Computed values

formula, system, method, remark, peak total electron-impact ionisation cross-section [Å²]
gaseous NMe, name: methylnitrogen, binary-encounter-Bethe (BEB) theory on G0W0 levels//ωB97X-D3(BJ), this method missed its lab check, 4.81